{"formula": "Ba4PdIn", "sg": "P2_1/m, no. 11", "xc": "r²SCAN", "electrons per atom (filled shells, Ba 5p)": 6.0, "band centre from the Fermi level (filled shells, Ba 5p) [eV]": -14.44, "electrons per atom (filled shells, Pd 4d)": 9.7, "band centre from the Fermi level (filled shells, Pd 4d) [eV]": -2.83, "electrons per atom (filled shells, In 5s)": 1.7, "band centre from the Fermi level (filled shells, In 5s) [eV]": -4.89}
{"formula": "TiW2Cr", "sg": "F-43m, no. 216", "xc": "r²SCAN", "nearest neighbours (Ti–W) [Å]": 2.69, "nearest neighbours (W–Cr) [Å]": 2.69}
{"formula": "CrSbO4", "sg": "Cmmm, no. 65", "xc": "r²SCAN+U shifted to the HSE06 gap", "refractive index at long wavelengths": 2.04, "electronic permittivity": 4.17, "refractive index at 589 nm": 2.09, "birefringence at long wavelengths": 0.136, "birefringence at 589 nm": 0.141, "Abbe number": 33}
{"formula": "Sr3LaCu4O8", "sg": "Pmc2_1, no. 26", "xc": "r²SCAN", "volume [Å³ per atom]": 13.8}
{"formula": "Gd(OH)3", "sg": "P63/m", "xc": "r²SCAN", "Curie Weiss temperature [K]": -1.8}
{"formula": "Ba2NiSn3", "sg": "Fmmm, no. 69", "xc": "r²SCAN", "resistivity times mean free path along worst axis [×10⁻¹⁶ Ω m²]": 69.3}
{"formula": "Hf4PdGa", "sg": "I422, no. 97", "xc": "r²SCAN", "states at Fermi level with spin-orbit coupling [per eV per atom]": 0.85}
{"formula": "Rb2NaPuCl6", "sg": "P2_1/c, no. 14", "xc": "r²SCAN+U", "quadrupole coupling size (Na) [MHz]": 0.369, "highest NQR line (Na) [MHz]": 0.189}
{"formula": "Sr3Ag3Au2", "sg": "Cmcm, no. 63", "xc": "r²SCAN", "unscreened plasma energy of free electrons [eV]": 3.29, "least unscreened plasma energy over polarisations [eV]": 2.80, "lowest plasmon [eV]": 7.04, "plasmonic quality −ε1/ε2 at 633 nm": 0.36, "sunlight absorbed by an opaque piece [%]": 38, "daylight through a 10 nm film [%]": 36}
{"formula": "Ca2InGaSe5", "sg": "Cmc2_1, no. 36", "xc": "HSE06", "calculated band gap [eV]": 2.03}
{"formula": "SrZn2Cl6", "sg": "C2/c, no. 15", "xc": "r²SCAN+rVV10", "electron density of states mass [m_e]": 0.46, "effective density of conduction states at 300 K [per cm³]": 7.8e+18, "distance to the next conduction band [eV]": 0.85, "hole mass [m_e]": 6.0, "hole density of states mass [m_e]": 4.9, "effective density of valence states at 300 K [per cm³]": 2.7e+20}
{"formula": "NpIBr3", "sg": "Pmma", "xc": "r²SCAN+rVV10", "energy above hull [meV/atom]": 100, "cohesive energy [eV/atom]": 3.62, "density [g/cm³]": 5.44}